DFT results

Formula; Case; Theory; Remark; Result
single Ca atom on freestanding 1H-WSe₂ monolayer with an Se divacancy formed by removing the top and bottom Se atoms of one column; -; RPBE on r2SCAN+rVV10 geometries; not checked against measurements; through-sheet diffusion barrier from where the atom lands 4.74 eV
amorphous InGaZnO₄ cooled from the melt at 270 K/ps; "In atom (neighbours O at 2.07, 2.07, 2.18, 2.21, 2.43 and 2.43 Å; nearest metal Zn at 2.93 Å; 7.57 Å from the defect) at an O vacancy holding one H (charge 0; as H on metal; the missing O was bonded to 2 In and 2 Zn; nearest metals Zn at 1.7 Å, Zn at 1.7 Å, In at 2.7 Å, Ga at 3.0 Å and In at 3.2 Å)"; LAK on r2SCAN geometries; "not checked against measurements; a learned potential made the glass; the structure isn't a minimum in HSE06; it may ionize in a larger cell; the isotropic part lacks core polarization; this form is never the stable one in HSE06"; "a_iso(¹¹⁵In) 35.8 MHz; principal hyperfine parameter A_ii of ¹¹⁵In (smallest in magnitude) 35.0 MHz; middle eigenvalue of the In-115 hyperfine matrix (ordered by magnitude) 35.4 MHz; ¹¹⁵In hyperfine interaction along the principal axis of strongest coupling 37.0 MHz"